Computed values

| formula | system | functional | remark | net Mo GPC at 200 °C [atoms/nm²] | net Mo GPC at 300 °C [atoms/nm²] | net Mo GPC at 400 °C [atoms/nm²] |
|---|---|---|---|---|---|---|
| thermally activated ALD of molybdenum on Mo(110) with [Mo(η6-PhEt)2] in the first half-cycle and CH$_{3}$CH$_{2}$OH in the second | doses: 10 Pa for 2 s then 100 Pa for 10 s, with 5 s purges, PhEt: ethylbenzene | a mean-field microkinetic model on rev-vdW-DF2 (worse than guessing on published processes) | this model missed its lab check; the model has no sink for the precursor's carbon, so any that stays limits growth; no growth of Mo, with solid C favoured; that may be false, as this functional puts deposition too far uphill | 0.00 | 0.00 | 0.00 |